Computed values

formula	symmetry	case	functional	remark	result
lanthanum niobium oxide (LaNb3O6)	P-62m, no. 189	-	DFT (r2SCAN)	-	shear modulus of elasticity 90 GPa; tensile modulus 228 GPa
nickel selenide (Ni2Se3)	Pbcn, no. 60	-	r²SCAN+rVV10	-	shear modulus of elasticity 43 GPa; tensile modulus 113 GPa
Ca4GeI4	C2/m	-	r²SCAN+rVV10	-	formation energy from the elements -1.50 eV/atom
K2VSbS5	P21/m	-	r²SCAN+rVV10	-	calculated minimum direct band gap 1.51 eV
indium aluminum telluride (InAlTe2)	I4/mcm, no. 140	(310)-oriented surface	DFT (r2SCAN)	-	surface energy per unit area 0.20 J/m2
Li-Ni-Ga compound Li2Ni2Ga3	R3m, no. 160	-	DFT (r2SCAN)	-	density ρ 6.45 g/cm3; formation energy ΔE_cp relative to the most competing phases 109 meV atom⁻¹; energy of cohesion 3.28 eV/atom; total DOS at the Fermi energy 0.31 per eV per atom
Th-Zr-Bi compound ThZrBi	P4/nmm, no. 129	-	r²SCAN+rVV10	-	density ρ 10.51 g/cm3; formation energy ΔE_cp relative to the most competing phases 7 meV atom⁻¹; energy of cohesion 5.49 eV/atom; total DOS at the Fermi energy 0.59 per eV per atom
(11-20) LiHf2ZrRu2Ir3Al2Si surface	P3m1, no. 156	-	DFT (r2SCAN)	-	surface energy per unit area 2.18 J/m2
K3TlNbO3F3	R3c, no. 161	-	r²SCAN+rVV10	-	volume 17.8 A^3/atom
molybdenum carbide (Mo35C4)	I4/mmm, no. 139	-	DFT (r2SCAN)	-	volume 14.7 A^3/atom
sodium bismuth titanium oxide (NaBiTiO4)	P2_1/c, no. 14	-	r²SCAN+rVV10	-	formation energy from the elements -2.38 eV/atom
ScZr3N3	Pm-3m	-	DFT (r2SCAN)	the magnetic order is undecided	largest atom-resolved magnetic moment 0.07 μB; μ_0M_s 0.08 T; absolute value of the spin polarization at E_F 27 %; energy of the lowest non-ferromagnetic order relative to the ferromagnetic state 1 meV per magnetic atom
half-Heusler TiCoSb	-	-	DFT (r2SCAN)	-	formation energy from the elements -0.65 eV/atom
barium titanium oxide (BaTi5O11)	P2_1/c, no. 14	(11-1)-oriented surface	DFT (r2SCAN)	-	surface energy per unit area 0.93 J/m2
lithium iron aluminum oxide (Li2FeAlO4)	C222_1, no. 20	-	r²SCANh	-	net magnetic moment μ 0.00 μB per atom
rhombohedral BiFeO3	R3c, no. 161	-	r²SCAN+U	-	formation energy from the elements -1.53 eV/atom
MoSb2O8	P-1	-	hybrid DFT (HSE06)	-	calculated electronic band gap 1.88 eV
Ga3AlSe6	P2/m	-	r²SCAN+rVV10	-	volume 25.1 A^3/atom
CuIn15Te8S16	Cm, no. 8	-	HSEsol	-	largest atom-resolved magnetic moment 0.41 μB; μ_0M_s 0.02 T
rubidium sodium dysprosium oxide (RbNaDy2O4)	R-3m, no. 166	-	DFT (r2SCAN)	-	bulk modulus K 91 GPa
zirconium silicide (Zr5Si4)	Pnma, no. 62	-	DFT (r2SCAN)	-	shear modulus of elasticity 85 GPa; tensile modulus 212 GPa
magnesium zinc arsenide (MgZnAs2)	Pca2_1, no. 29	-	r²SCAN+rVV10	-	bulk modulus K 65 GPa
W3SeS5	Cm	-	HSE06+D3	-	volume 17.1 A^3/atom
Mn6Ni16Si7 G-phase	-	-	DFT (r2SCAN)	-	net magnetic moment μ 0.00 μB per atom